Calculated properties

Within DFT (r2SCAN), MgV2O6 (C2/m) is found to have an energy of formation of -2.69 eV per atom. As measured, it has a formation enthalpy of -526.19 kcal/mol (298 K).
Within DFT (LDA), C₄H₄N₆Te₅ (P2₁/c, No. 14) (remark: doubtful: it includes the strain energy of another functional's geometry) is found to have an energy of formation of 0.00 eV per atom.